DFT results

Formula; Space group; Method; Remark; ΔE_mix vs. R-3m PdAg and R-3m PdAu [meV per atom]
monoclinic Pd2AgAu; No. 10; BLYP; doubtful: it includes the strain energy of another functional's geometry; -16.72